Cl segregated to the Σ75 (3 -4 0)/(2 -11 10) asymmetric grain boundary (52.2°) in fcc Cu (lowest arrangement found, 4.17 solute atoms per nm²) was studied in r²SCAN (remark: not checked against measurements; the solute changed the boundary's structure), where its segregation energy from its most stable site in bulk Cu (negative if bound) (mean per solute atom) equals -2.01 eV.